Simulation summary

[r2SCAN+rVV10 + spin-orbit coupling] O2_Se in free-standing monolayer 1T-SnSe2 (remark: the same atoms are lower as another defect; one charge is never the lowest in HSE06 (negative U); such values missed their lab check): transition level above valence band (+2/+1) = -0.11 eV, transition level below conduction band (+2/+1) = 1.18 eV, transition level relative to the vacuum level (+2/+1) = -6.40 eV
[PBEsol on rescaled r2SCAN geometries] Ni3Si in Pm-3m, H trapped at a vacancy of Ni, H next to 5 Ni, including the vacancy's formation, H taken from H2 gas, removed Ni referred to the pure element (remark: not checked against measurements): solution energy (without zero-point energy) = 0.97 eV, solution energy (with zero-point energy from r2SCAN) = 1.01 eV
[PBE0-D3(BJ)/SMD//B3LYP-D4 with no outer waters] aqueous conversion of [MoO3F(H2O)]⁻ (distorted trigonal bipyramidal, singlet) to [MoO2F(OH)2]⁻ (square pyramidal, singlet), balancing H2O in the liquid state (remark: not checked against measurements): standard Gibbs energy change at 25 °C = 7.7 kJ/mol
[rev-vdW-DF2//r2SCAN+rVV10] AlMe2Cl adsorbed on GaN(0001), with three Cl for every four top Ga atoms, associative (non-dissociative) adsorption at 0.95 nm⁻² (remark: not checked against measurements; the slab has an unscreened polarization field; counts from the monomer, though the vapour can be largely dimers; at best metastable, as a reacted form is lower in r2SCAN+rVV10; a bond of the surface opens): adsorption energy (negative if bound) = -0.42 eV
[r2SCAN+rVV10] single Ru adatom on Cu(100) with 0.25 ML Pt substituted into the top layer (remark: the adatom is metastable, as it's lower once it enters or rearranges the surface; the added element's arrangement is assumed): energy change on exchange with a surface atom = -0.448 eV
[r2SCAN ΔSCF on HSE06 geometries] Si3N4/Al0.25Ga0.75N stack with interfaces on the polar Al0.25Ga0.75N faces, Al atom (bonded to 3 N at 1.84 Å; 0.0 Å from the defect's centre; 1.2 Å into the Al0.25Ga0.75N from the interface at the metal face (0001) of Al0.25Ga0.75N) at an Al dangling bond (backed by three N) (charge +1; 1.2 Å into the Al0.25Ga0.75N from the interface at the metal face (0001) of Al0.25Ga0.75N) in a stack (remark: atoms' shifts narrowly missed their lab check; one small model of the interface; the frozen core made Al's shifts 12% off in test molecules): core-level Al 2p binding-energy shift (relative to the same atom without the defect) = 1.51 eV
[r2SCAN ΔSCF on r2SCAN+rVV10 geometries] 4H-SiC(0001), with one H on each top Si atom, C atom (in C6H18HfN3; bonded to 3 H and N; one of 6 alike) of the adsorbed product of the step Si-H* + Hf(NMe2)4 → Si-Hf(NMe2)3* + HNMe2, coverage 1.02 per nm² (remark: its lab check passed, but had no case like this; the product may have lower forms): core-level C 1s binding energy (from the vacuum level of the adsorbate-free surface, calibrated to one measured line) = 290.96 eV, core-level C 1s binding-energy shift (relative to the substrate's own line) = 2.99 eV, initial-state part of the C 1s shift (relative to the substrate's own line) = 1.17 eV, final-state (screening) part of the C 1s shift (relative to the substrate's own line) = 1.82 eV
[HSE06 (partly with r2SCAN force constants) + T-matrix and Boltzmann transport] zinc blende Ge0.5Si0.5, Fe_i defect, BTE-RTA, 300 K, ordered host, q = 0, spin moment 2 μ_B per defect, n_def = 1 × 10²⁰ cm⁻³ (remark: the same calculation in r2SCAN missed its lab check; leaves out scattering by the defect's spin or reorientation; from a small supercell, whose images affect the defect strongly; the real, disordered material conducts heat much less well): phonon frequency (below which 50% of the heat is carried) = 1.7 THz, phonon mean free path (below which 50% of the heat is carried) = 830 nm
[scalar-relativistic MP2] two-atom system of uncharged Cl and Ca in free space, head-on approach along the lowest potential curve found, at the stated c.m. energy (remark: not checked against measurements; less sure, as one determinant describes the pair poorly): distance of closest approach (at 1000 eV) = 0.4583 Å
[HSE06 at r2SCAN's lattice] monoclinic HfO2 in P21/c, vacancy of Hf next to interstitial H, charge -1, at a 3-fold site of O, C1 symmetry, local vibrational mode: the 2nd highest of 3, shared by the defect's O and H (remark: its lab check passed, but had no case like this; the structure may be metastable in r2SCAN; the structure changed as it relaxed): harmonic wavenumber = 988 cm-1
[r2SCAN + Landauer transport] Σ31 (651)[-111] symmetric tilt grain boundary in rock-salt TiN (remark: this method missed its lab check on pure metals' clean boundaries; may not be converged): specific resistance = 0.684 fΩ m², mean electron reflection probability = 46.4 %, Landauer conductance per area = 0.6784 ×10¹⁵ S/m²
[r2SCAN meta-GGA] non-polar orthorhombic (Pbcn) HfO2 with Si on 6.25% of the cation sites, clamped to the polar phase's (001) plane at -1% biaxial strain, in its own lowest orientation, one quasi-random Hf30Si2O64 cell (remark: not checked against measurements): energy relative to the polar Pca21 film = 7.4 meV per formula unit